- tetragonal Ag2BeGeS4 [I-4, #82]: mBEEF (remark: doubtful) hole effective mass m_h* harmonically averaged over directions 0.867 m0
- orthorhombic K2TeS2 [Cmc21, #36]: HSE06 theoretical E_gap 1.84 eV